Within transition-state theory on r2SCAN+rVV10, the reaction Ru(tmm)(CO)3 → Ru(tmm)(CO)2* + CO* (Ru(tmm)(CO)3 = tricarbonyl(trimethylenemethane)ruthenium) at a full inhibitor layer of p-toluidine (bound by toluidine → C7H8N* + ½ H2; 5.6 per nm²), less one molecule per cell, on TiN(100) (clean surface) (1.78 nm² cell, gas at 10 Pa) (remark: not checked against measurements; from a constrained structure, not a true saddle; its electronic state is in doubt; with estimated vibrations) is found to have an Arrhenius activation energy of the surface reaction starting from the adsorbed state at 250 °C of 4.59 eV, a log10(A / s⁻¹) for the reaction from the adsorbed state at 250 °C of 11.3 and a log10(k/s⁻¹) from the adsorbed state at 250 °C of -33.0.
Within transition-state theory on rev-vdW-DF2//r2SCAN+rVV10, the reaction MoCl5 → MoCl4* + Cl* on fluorine-functionalized amorphous HfO2 at a coverage of 6.7 F/nm² (1.19 nm² cell, gas at 10 Pa) (remark: this method missed its lab check on sticking probabilities; a lower path may exist; one patch of a glass that a learned potential made; the slab has a lower form) is found to have an Arrhenius activation energy of the surface reaction starting from the adsorbed state at 250 °C of 0.14 eV, a log10(k/s⁻¹) from the adsorbed state at 250 °C of 10.9, a log10(k_−1/s⁻¹) for the reverse step at 250 °C of 7.0 and a base-10 logarithm of the per-site forward rate in s⁻¹ at 250 °C, assuming no reverse reaction of 4.1.
Within transition-state theory on rev-vdW-DF2//r2SCAN+rVV10, the reaction O-H* + MoCl5 → O-MoCl4* + HCl at a full inhibitor layer of acetylacetone (enol) (bound by Hacac + OH* → C5H7O2* + H2O; 3.6 per nm²), less one molecule per cell, on a-Al2O3 slab with 7.2 surface OH per nm² (1.11 nm² cell, gas at 10 Pa) (remark: not checked against measurements; from a constrained structure, not a true saddle; one patch of a glass that a learned potential made; the slab has a lower form; the top may be a constrained point on the way into the layer; with estimated vibrations) is found to have an Arrhenius activation energy of the surface reaction starting from the adsorbed state at 400 °C of 0.40 eV, a log10(k/s⁻¹) from the adsorbed state at 400 °C of 9.0 and a log10 γ (γ = reaction probability per collision) at 400 °C of -3.9.
Within transition-state theory on optB88-vdW//r2SCAN+rVV10, the reaction [C4H9S]* + AlEt3 → Et* + [C4H9S]AlEt2 (AlEt3 = triethylaluminium) at a full inhibitor layer of butanethiol (bound by BuSH → C4H9S* + ½ H2; 5.7 per nm²) on clean Ru(0001) (1.57 nm² cell, gas at 10 Pa) (remark: not checked against measurements; from a constrained structure, not a true saddle; with estimated vibrations) is found to have an Arrhenius activation energy of the surface reaction starting from the adsorbed state at 250 °C of 3.49 eV, a log10(k/s⁻¹) from the adsorbed state at 250 °C of -22.9 and a log10 γ (γ = reaction probability per collision) at 250 °C of -34.8.
Within transition-state theory on HSE06-D3(BJ)//r2SCAN+rVV10, the reaction [C7H5O2]* + HfCl4 → Cl* + [C7H5O2]HfCl3 at a full inhibitor layer of benzoic acid (bound by PhCOOH + OH* → C7H5O2* + H2O; 3.4 per nm²) on a-SiO2 slab with 4.1 surface OH per nm² (1.45 nm² cell, gas at 10 Pa) (remark: not checked against measurements; an unconfirmed saddle; one patch of a glass that a learned potential made; the slab has a lower form; with estimated vibrations) is found to have an Arrhenius activation energy of the surface reaction starting from the adsorbed state at 250 °C of 1.32 eV, a log10(k/s⁻¹) from the adsorbed state at 250 °C of 0.4, a log10(k_−1/s⁻¹) for the reverse step at 250 °C of 5.6 and a log10 γ (γ = reaction probability per collision) at 250 °C of -7.4.
The reaction Cl* + Hf(MeCp)2Me(OMe) → Me* + Hf(MeCp)2Cl(OMe) (Hf(MeCp)2Me(OMe) = methoxo(methyl)bis(methylcyclopentadienyl)hafnium) on Si(100)-(2×1), with one Cl on each dimer atom (1.18 nm² cell, gas at 10 Pa) was studied in transition-state theory on rev-vdW-DF2//r2SCAN+rVV10 (remark: this method missed its lab check on sticking probabilities; a lower path may exist; the saddle covers only part of the step), where its Arrhenius activation energy of the surface reaction starting from the adsorbed state at 250 °C equals 0.65 eV, its log10(k/s⁻¹) from the adsorbed state at 250 °C equals 5.5, its log10(k_−1/s⁻¹) for the reverse step at 250 °C equals -5.1 and its log10 γ (γ = reaction probability per collision) at 250 °C equals -8.5.
The reaction [C4H9S]* + Ru(tmm)(CO)3 → [C4H9S]Ru(tmm)(CO)2* + CO (Ru(tmm)(CO)3 = tricarbonyl(trimethylenemethane)ruthenium) at a full inhibitor layer of butanethiol (bound by BuSH + OH* → C4H9S* + H2O; 5.8 per nm²), less one molecule per cell, on hydroxylated hexagonal La2O3(0001), with 10.0 OH per nm² (1.20 nm² cell, gas at 10 Pa) was studied in transition-state theory on ωB97M-V//r2SCAN+rVV10 (remark: not checked against measurements; a higher saddle may lie on the way; a spectator ligand has slipped on or left its metal; an unconfirmed saddle; other bonds change too; the slab has a lower form; the surface has many forms, and lower ones may exist; with estimated vibrations), where its Arrhenius activation energy of the surface reaction starting from the adsorbed state at 250 °C equals 3.27 eV, its log10(k/s⁻¹) from the adsorbed state at 250 °C equals -19.2, its log10(k_−1/s⁻¹) for the reverse step at 250 °C equals 2.2 and its log10 γ (γ = reaction probability per collision) at 250 °C equals -31.3.
Within transition-state theory on optB88-vdW//r2SCAN+rVV10, the reaction Ru(acac)3 → Ru(acac)2* + acac* (Ru(acac)3 = tris(acetylacetonato)ruthenium) on clean W(110) (1.48 nm² cell, gas at 10 Pa) (remark: r2SCAN+rVV10 missed its lab check on sticking probabilities; a higher saddle may lie on the way; a lower path may exist; a structure isn't fully relaxed; crowded by its periodic images; the adsorbed molecule has a nearly broken bond) is found to have an Arrhenius activation energy of the surface reaction starting from the adsorbed state at 250 °C of 1.26 eV, a log10(k/s⁻¹) from the adsorbed state at 250 °C of 2.8 and a base-10 logarithm of the per-site forward rate in s⁻¹ at 250 °C, assuming no reverse reaction of 2.8.
The reaction Mo(C6H6)(C6H6·H)* + H2 → Mo(C6H6·H)(H2)* + C6H6 (with the co-reactant's H-H bond parted) on β-Si3N4(0001) with 6.0 OH and 6.0 NH per nm², carrying the product of O-H* + Mo(C6H6)2 → O-Mo(C6H6)(C6H6·H)* (1.50 nm² cell, gas at 10 Pa) was studied in transition-state theory on HSE06-D3(BJ)//r2SCAN+rVV10 (remark: not checked against measurements; a lower path may exist; a structure isn't fully relaxed; its electronic state is in doubt; the saddle may be that of another motion; the slab has a lower form), where its Arrhenius activation energy of the surface reaction starting from the adsorbed state at 250 °C equals 0.81 eV, its log10(k/s⁻¹) from the adsorbed state at 250 °C equals 4.4, its log10(k_−1/s⁻¹) for the reverse step at 250 °C equals 4.6 and its log10 γ (γ = reaction probability per collision) at 250 °C equals -8.3.
The reaction C2H5O* + H2O → EtOH + OH* at a full inhibitor layer of ethanol (bound by EtOH + OH* → C2H5O* + H2O; 4.7 per nm²) on amorphous Ta2O5 with 4.7 OH per nm² (1.27 nm² cell, gas at 10 Pa) was studied in transition-state theory on rev-vdW-DF2//r2SCAN+rVV10 (remark: r2SCAN+rVV10 missed its lab check on layers' densities and losses; one patch of a glass that a learned potential made; the slab has a lower form), where its Arrhenius activation energy of the surface reaction starting from the adsorbed state at 250 °C equals 0.53 eV, its log10(k/s⁻¹) from the adsorbed state at 250 °C equals 7.5, its log10(k_−1/s⁻¹) for the reverse step at 250 °C equals 11.8 and its log10 γ (γ = reaction probability per collision) at 250 °C equals -4.2.
Within transition-state theory on optB88-vdW//r2SCAN+rVV10, the reaction Si(OH)(OtBu)3 → C12H27O4Si* + H* (by O-H scission; Si(OH)(OtBu)3 = tris(tert-butoxy)(hydroxy)silane) at a full inhibitor layer of butanethiol (bound by BuSH → C4H9S* + ½ H2; 6.1 per nm²) on clean Cu(111) (1.48 nm² cell, gas at 10 Pa) (remark: not checked against measurements; a structure isn't fully relaxed; a surface atom is drawn up, over an unknown barrier; an inhibitor lifts off the surface, over an unknown barrier; from a constrained structure, not a true saddle; includes a rearrangement of the surface; with estimated vibrations) is found to have an Arrhenius activation energy of the surface reaction starting from the adsorbed state at 250 °C of 3.79 eV, a log10(k/s⁻¹) from the adsorbed state at 250 °C of -22.4 and a log10 γ (γ = reaction probability per collision) at 250 °C of -35.3.
The reaction O-H* + MoO2Cl2 → O-MoO2Cl* + HCl at a full inhibitor layer of bis(dimethylamino)dimethylsilane (bound by SiMe2(NMe2)2 + H* → SiC4H12N* + C2H7N; 2.0 per nm²), less one molecule per cell, on amorphous MoO3 slab with a surface OH density of 4.1 per nm², modeling the native oxide on molybdenum (1.46 nm² cell, gas at 10 Pa) was studied in transition-state theory on r2SCAN+rVV10 (remark: not checked against measurements; one patch of a glass that a learned potential made; with estimated vibrations), where its Arrhenius activation energy of the surface reaction starting from the adsorbed state at 400 °C equals 0.35 eV, its log10(A / s⁻¹) for the reaction from the adsorbed state at 400 °C equals 12.0, its log10(k/s⁻¹) from the adsorbed state at 400 °C equals 9.4, its log10(k_−1/s⁻¹) for the reverse step at 400 °C equals 10.1 and its log10 γ (γ = reaction probability per collision) at 400 °C equals -2.4.
The reaction Mo(C6H6)2 → Mo(C6H6)* + C6H6 on wurtzite CoO(0001) with 5.7 bridging OH per nm² (a model of cobalt's native oxide) (1.40 nm² cell, gas at 10 Pa) was studied in transition-state theory on optB88-vdW//r2SCAN+rVV10 (remark: r2SCAN+rVV10 missed its lab check on sticking probabilities; a lower path may exist; this method nearly closes the oxide's gap), where its Arrhenius activation energy of the surface reaction starting from the adsorbed state at 250 °C equals 0.76 eV, its log10(k/s⁻¹) from the adsorbed state at 250 °C equals 5.5 and its log10(k_−1/s⁻¹) for the reverse step at 250 °C equals 1.5.
The reaction MoO2Br2 → MoO2Br* + Br* on clean distorted cubic-phase TaN(100) (1.54 nm² cell, gas at 10 Pa) was studied in transition-state theory on optB88-vdW//r2SCAN+rVV10 (remark: r2SCAN+rVV10 missed its lab check on sticking probabilities; a structure isn't fully relaxed; its electronic state is in doubt; other bonds change too; the ideal slab's distortion is peculiar to this cell), where its Arrhenius activation energy of the surface reaction starting from the adsorbed state at 250 °C equals 0.38 eV, its log10(k/s⁻¹) from the adsorbed state at 250 °C equals 9.1, its log10(k_−1/s⁻¹) for the reverse step at 250 °C equals 11.3 and its base-10 logarithm of the per-site forward rate in s⁻¹ at 250 °C, assuming no reverse reaction equals 4.1.